First-principles data

formula; space group; case; functional; remark; result
ordered In0.5Al0.5P; P-4m2; Rh-on-In substitution (RhIn); r²SCAN with HSE06 band edges; -; "zero-phonon transition energy for hole capture by the q = -1 defect 1.27 eV; relaxation energy E_rel (hole capture, initial charge -1) 0.15 eV; average phonon energy ⟨ħω⟩ for hole trapping at a defect of charge -1 34 meV; lower bound on the electron–phonon coupling strength (Huang–Rhys S) for hole capture at defect charge -1 4.4; classical hole capture barrier from the configuration coordinate diagram (initial charge -1) 2.08 eV; emission FWHM at 300 K for hole capture in charge state -1 0.22 eV"
orthorhombic Ta3N5; -; Ag interstitial (Ag_{i}); r²SCAN with HSE06 band edges; a lower state may be missing; "ZPL (e⁻ capture at q = +3) 1.94 eV; d_FC (electron capture, initial charge state +3) 0.42 eV; mean phonon energy ħω for electron capture at q = +3 51 meV; lower limit of the Huang-Rhys parameter for electron capture at q = +3 8.2; classical barrier for nonradiative electron capture in the +3 charge state 1.40 eV; emission FWHM at 300 K for electron capture in charge state +3 0.39 eV"
Si2CN4; Aea2; Co-on-C substitution (CoC); HSE06; this method missed its lab check on levels; "ZPL (e⁻ capture at q = 0) 2.96 eV; d_FC (electron capture, initial charge state 0) 0.75 eV; mean phonon energy ħω for electron capture at q = 0 99 meV; lower limit of the Huang-Rhys parameter for electron capture at q = 0 7.6; classical barrier for nonradiative electron capture in the 0 charge state 1.62 eV; emission maximum assuming radiative electron capture by a center of charge 0 2.20 eV"
ordered In0.25Al0.75P; P-43m; Au interstitial (Au_{i}), atomically ordered alloy; HSE06; "a lower state may be missing; this method missed its lab check on levels"; "zero-phonon transition energy for hole capture by the q = 0 defect 1.79 eV; relaxation energy E_rel (hole capture, initial charge 0) 0.46 eV; average phonon energy ⟨ħω⟩ for hole trapping at a defect of charge 0 28 meV; lower bound on the electron–phonon coupling strength (Huang–Rhys S) for hole capture at defect charge 0 16.5; classical hole capture barrier from the configuration coordinate diagram (initial charge 0) 0.97 eV; PL band maximum ħω_max for radiative capture of a VBM hole in charge state 0 1.33 eV"
fluorite CaF2; -; Pt interstitial (Pt_{i}); r²SCAN with HSE06 band edges; a lower state may be missing; "ZPL (e⁻ capture at q = +1) 4.73 eV; d_FC (electron capture, initial charge state +1) 2.38 eV; emission FWHM at 300 K for electron capture in charge state +1 0.90 eV"
ordered Mg0.125Zn0.875Se; F-43m; Pd-on-Zn substitution (PdZn), chemically ordered alloy, 4b site, 4 Se neighbors, mean bond length 2.47 Å; DD-RSH-CAM; -; "ZPL (e⁻ capture at q = 0) 1.62 eV; d_FC (electron capture, initial charge state 0) 0.27 eV; mean phonon energy ħω for electron capture at q = 0 25 meV; lower limit of the Huang-Rhys parameter for electron capture at q = 0 10.7; classical barrier for nonradiative electron capture in the 0 charge state 1.67 eV; emission maximum assuming radiative electron capture by a center of charge 0 1.35 eV"
cubic Sc2O3; Ia-3; interstitial W; DD-RSH-CAM; "a lower state may be missing; a charge may not be stable; this method missed its lab check on levels"; "zero-phonon transition energy for hole capture by the q = +2 defect 4.03 eV; relaxation energy E_rel (hole capture, initial charge +2) 0.93 eV; average phonon energy ⟨ħω⟩ for hole trapping at a defect of charge +2 75 meV; lower bound on the electron–phonon coupling strength (Huang–Rhys S) for hole capture at defect charge +2 12.5; classical hole capture barrier from the configuration coordinate diagram (initial charge +2) 2.58 eV; PL band maximum ħω_max for radiative capture of a VBM hole in charge state +2 3.10 eV"
ordered Mg0.75Cd0.25Te; P-43m; Nb-on-Mg substitution (NbMg), atomically ordered alloy; r²SCAN+rVV10 with HSE06 band edges; -; "zero-phonon transition energy for hole capture by the q = 0 defect 1.97 eV; relaxation energy E_rel (hole capture, initial charge 0) 0.32 eV; average phonon energy ⟨ħω⟩ for hole trapping at a defect of charge 0 19 meV; lower bound on the electron–phonon coupling strength (Huang–Rhys S) for hole capture at defect charge 0 17.1; classical hole capture barrier from the configuration coordinate diagram (initial charge 0) 2.12 eV; emission FWHM at 300 K for hole capture in charge state 0 0.31 eV"
MgZnO2; Pmc21; Be on Mg's site, an ordered alloy; DD-RSH-CAM; -; "ZPL (e⁻ capture at q = +1) 4.02 eV; d_FC (electron capture, initial charge state +1) 1.62 eV; mean phonon energy ħω for electron capture at q = +1 46 meV; lower limit of the Huang-Rhys parameter for electron capture at q = +1 34.8; classical barrier for nonradiative electron capture in the +1 charge state 0.90 eV; emission maximum assuming radiative electron capture by a center of charge +1 2.41 eV"
HfSiO4; I4_1/amd; Ti interstitial (Ti_{i}); DD-RSH-CAM; "a lower state may be missing; this method missed its lab check on levels"; "zero-phonon transition energy for hole capture by the q = +2 defect 4.48 eV; relaxation energy E_rel (hole capture, initial charge +2) 1.17 eV; average phonon energy ⟨ħω⟩ for hole trapping at a defect of charge +2 81 meV; lower bound on the electron–phonon coupling strength (Huang–Rhys S) for hole capture at defect charge +2 14.6; classical hole capture barrier from the configuration coordinate diagram (initial charge +2) 2.32 eV; PL band maximum ħω_max for radiative capture of a VBM hole in charge state +2 3.30 eV"
zinc-blende GaP; -; Ir-on-Ga substitution (IrGa); r²SCAN with HSE06 band edges; -; "zero-phonon transition energy for hole capture by the q = -1 defect 1.36 eV; relaxation energy E_rel (hole capture, initial charge -1) 0.14 eV; average phonon energy ⟨ħω⟩ for hole trapping at a defect of charge -1 32 meV; lower bound on the electron–phonon coupling strength (Huang–Rhys S) for hole capture at defect charge -1 4.6; classical hole capture barrier from the configuration coordinate diagram (initial charge -1) 2.53 eV; emission FWHM at 300 K for hole capture in charge state -1 0.22 eV"
YAG (Y3Al5O12); Ia-3d; K on Al's site, on the 16a site with 6 O neighbours at a mean 1.92 Å; r²SCAN with HSE06 band edges + a polaron self-interaction correction; a lower state may be missing; "ZPL (e⁻ capture at q = -1) 4.07 eV; d_FC (electron capture, initial charge state -1) 1.43 eV; mean phonon energy ħω for electron capture at q = -1 67 meV; lower limit of the Huang-Rhys parameter for electron capture at q = -1 21.4; classical barrier for nonradiative electron capture in the -1 charge state 1.23 eV; emission FWHM at 300 K for electron capture in charge state -1 0.78 eV"
MgAl2O4 spinel; Fd-3m; K on Mg's site; DD-RSH-CAM; this method missed its lab check on levels; "ZPL (e⁻ capture at q = 0) 6.29 eV; d_FC (electron capture, initial charge state 0) 1.58 eV; mean phonon energy ħω for electron capture at q = 0 81 meV; lower limit of the Huang-Rhys parameter for electron capture at q = 0 19.4; classical barrier for nonradiative electron capture in the 0 charge state 3.51 eV; emission maximum assuming radiative electron capture by a center of charge 0 4.71 eV"
ordered Ga0.75Al0.25P; P-43m; N interstitial (N_{i}), atomically ordered alloy; DD-RSH-CAM; "a lower state may be missing; this method missed its lab check on levels"; "zero-phonon transition energy for hole capture by the q = -1 defect 1.37 eV; relaxation energy E_rel (hole capture, initial charge -1) 0.51 eV; average phonon energy ⟨ħω⟩ for hole trapping at a defect of charge -1 52 meV; lower bound on the electron–phonon coupling strength (Huang–Rhys S) for hole capture at defect charge -1 9.8; classical hole capture barrier from the configuration coordinate diagram (initial charge -1) 0.35 eV; PL band maximum ħω_max for radiative capture of a VBM hole in charge state -1 0.85 eV"
GaAlSb2; P-4m2; interstitial Ta, an ordered alloy; r²SCAN+rVV10 with HSE06 band edges; a lower state may be missing; "ZPL (e⁻ capture at q = +2) 0.61 eV; d_FC (electron capture, initial charge state +2) 0.10 eV; mean phonon energy ħω for electron capture at q = +2 21 meV; lower limit of the Huang-Rhys parameter for electron capture at q = +2 4.7; classical barrier for nonradiative electron capture in the +2 charge state 0.64 eV; emission FWHM at 300 K for electron capture in charge state +2 0.18 eV"
ordered Mg0.5Zn0.5Se; P-4m2; Cu-on-Zn substitution (CuZn), atomically ordered alloy; r²SCAN+rVV10 with HSE06 band edges; this method missed its lab check on levels; "ZPL (e⁻ capture at q = 0) 1.81 eV; d_FC (electron capture, initial charge state 0) 0.20 eV; mean phonon energy ħω for electron capture at q = 0 31 meV; lower limit of the Huang-Rhys parameter for electron capture at q = 0 6.3; classical barrier for nonradiative electron capture in the 0 charge state 3.26 eV; emission FWHM at 300 K for electron capture in charge state 0 0.25 eV"
zircon (ZrSiO4); -; Mn-on-Si substitution (MnSi); DD-RSH-CAM; this method missed its lab check on levels; "zero-phonon transition energy for hole capture by the q = -2 defect 4.70 eV; relaxation energy E_rel (hole capture, initial charge -2) 1.52 eV; average phonon energy ⟨ħω⟩ for hole trapping at a defect of charge -2 87 meV; lower bound on the electron–phonon coupling strength (Huang–Rhys S) for hole capture at defect charge -2 17.4; classical hole capture barrier from the configuration coordinate diagram (initial charge -2) 1.66 eV; PL band maximum ħω_max for radiative capture of a VBM hole in charge state -2 3.18 eV"
Al2SbAs; P-4m2; C on Al's site, an ordered alloy; HSE06; this method missed its lab check on levels; "zero-phonon transition energy for hole capture by the q = 0 defect 0.90 eV; relaxation energy E_rel (hole capture, initial charge 0) 0.16 eV; average phonon energy ⟨ħω⟩ for hole trapping at a defect of charge 0 31 meV; lower bound on the electron–phonon coupling strength (Huang–Rhys S) for hole capture at defect charge 0 5.2; classical hole capture barrier from the configuration coordinate diagram (initial charge 0) 0.83 eV; PL band maximum ħω_max for radiative capture of a VBM hole in charge state 0 0.73 eV"
ordered In0.25Al0.75As; P-43m; Ru-on-Al substitution (RuAl), atomically ordered alloy; HSE06; -; "zero-phonon transition energy for hole capture by the q = -1 defect 1.40 eV; relaxation energy E_rel (hole capture, initial charge -1) 0.20 eV; average phonon energy ⟨ħω⟩ for hole trapping at a defect of charge -1 27 meV; lower bound on the electron–phonon coupling strength (Huang–Rhys S) for hole capture at defect charge -1 7.5; classical hole capture barrier from the configuration coordinate diagram (initial charge -1) 1.80 eV; PL band maximum ħω_max for radiative capture of a VBM hole in charge state -1 1.20 eV"
orthorhombic Sb2Se3; -; Ge-on-Se substitution (GeSe), 4c Wyckoff site, 3 Sb neighbors, mean distance 2.87 Å; r²SCAN+rVV10 with HSE06 band edges; -; "zero-phonon transition energy for hole capture by the q = +3 defect 0.75 eV; relaxation energy E_rel (hole capture, initial charge +3) 0.41 eV; average phonon energy ⟨ħω⟩ for hole trapping at a defect of charge +3 14 meV; lower bound on the electron–phonon coupling strength (Huang–Rhys S) for hole capture at defect charge +3 29.3; classical hole capture barrier from the configuration coordinate diagram (initial charge +3) 0.07 eV"
zinc-blende CdS; -; Pd-on-Cd substitution (PdCd); r²SCAN with HSE06 band edges; -; "ZPL (e⁻ capture at q = +1) 1.40 eV; d_FC (electron capture, initial charge state +1) 0.33 eV; mean phonon energy ħω for electron capture at q = +1 28 meV; lower limit of the Huang-Rhys parameter for electron capture at q = +1 12.1; classical barrier for nonradiative electron capture in the +1 charge state 0.85 eV; emission FWHM at 300 K for electron capture in charge state +1 0.32 eV"
Dy2O3; Ia-3; Pb on Dy's site, on the 8a site with 6 O neighbours at a mean 2.28 Å; r²SCAN with HSE06 band edges; this method missed its lab check on levels; "ZPL (e⁻ capture at q = +1) 2.73 eV; d_FC (electron capture, initial charge state +1) 1.24 eV; mean phonon energy ħω for electron capture at q = +1 59 meV; lower limit of the Huang-Rhys parameter for electron capture at q = +1 21.0; classical barrier for nonradiative electron capture in the +1 charge state 0.45 eV; emission FWHM at 300 K for electron capture in charge state +1 0.71 eV"
Zn2SnO4; P4122; Be on Zn's site, on the 4a site with 6 O neighbours at a mean 2.13 Å; DD-RSH-CAM; -; "ZPL (e⁻ capture at q = +1) 2.99 eV; d_FC (electron capture, initial charge state +1) 1.38 eV; mean phonon energy ħω for electron capture at q = +1 51 meV; lower limit of the Huang-Rhys parameter for electron capture at q = +1 27.3; classical barrier for nonradiative electron capture in the +1 charge state 0.47 eV; emission maximum assuming radiative electron capture by a center of charge +1 1.61 eV"
Al7BN8; Cm; Fe-on-B substitution (FeB), atomically ordered alloy; DD-RSH-CAM; this method missed its lab check on levels; "zero-phonon transition energy for hole capture by the q = -1 defect 3.59 eV; relaxation energy E_rel (hole capture, initial charge -1) 0.88 eV; average phonon energy ⟨ħω⟩ for hole trapping at a defect of charge -1 83 meV; lower bound on the electron–phonon coupling strength (Huang–Rhys S) for hole capture at defect charge -1 10.5; classical hole capture barrier from the configuration coordinate diagram (initial charge -1) 2.10 eV; PL band maximum ħω_max for radiative capture of a VBM hole in charge state -1 2.71 eV"